Calculated properties

compound & symmetry & case & theory & remark & result \\
\hline
(0 1 0) orthorhombic Ba$_2$Se$_3$ surface & Cmc2$_1$ & 13.2 Å slab & DFT (r2SCAN) & - & electron affinity 2.71 eV \\
orthorhombic Au$_6$Ag$_5$Ge & Immm & - & DFT (PBEsol) & - & formation energy -0.03 eV/atom \\
(1 0 0) orthorhombic Cu$_5$In surface & Cmmm & 3.8 Å slab & r²SCAN+SOC & doubtful & density of states within about 0.2 eV of the Fermi level 0.295 states/eV per atom \\
Mg2CdZnTe4 & Cm & - & DFT (PBEsol) & - & lattice constant a 16.66 Å; lattice constant b 4.486 Å; lattice constant c 7.790 Å \\
fluorite-type PtSn$_2$ & Fm-3m & tungsten atom occupying a platinum lattice site (W$_{\mathrm{Pt}}$), site fraction 1/8 & hybrid DFT (HSE06) & doubtful & substitution energy 3.64 eV \\
orthorhombic Ti$_2$Cu$_3$Al$_3$ & Pmmm & neutral copper on the titanium site (Cu$_{\mathrm{Ti}}$), 32-site supercell, all Δμ = 0 relative to the elemental phases & DFT (r2SCAN) & - & formation energy 1.01 eV \\
Ru$_2$Co$_2$NiAl$_5$ & - & (11-20)-cut slab, approximately 8 Å thick, indexed in the ordered unit cell, with Cu on the outermost Al sites & HISS & - & theoretical band gap 0.00 eV \\
(0 1 0) orthorhombic Mg$_2$Rh$_3$Si surface & Cmmm & 6.3 Å slab & DFT (r2SCAN) & - & mean distance to the nearest neighbour 2.541 Å; distance between the film's outermost nuclei 4.657 Å; shortest distance between two atoms 2.457 Å \\